compound, system, functional, remark, result
clean Ru(0001), "reaction MoOF4 → MoF4* + O*, surface cell area 1.01 nm²", RPBE//r2SCAN+rVV10, not checked against measurements; a structure isn't fully relaxed; its electronic state is in doubt, E(adsorbed products) − E(separated reactants) -0.01 eV
the reaction MoF5* + B* → MoF4* + BF* on Mo(110) precovered with 23.2 B per nm², 1.12 nm² cell, r2SCAN+rVV10//rev-vdW-DF2, this method puts whole depositions too far uphill; a ligand has nearly left the adsorbed molecule; an adsorbed state may be short-lived, "energy change of the surface reaction, each species adsorbed on its own -1.21 eV"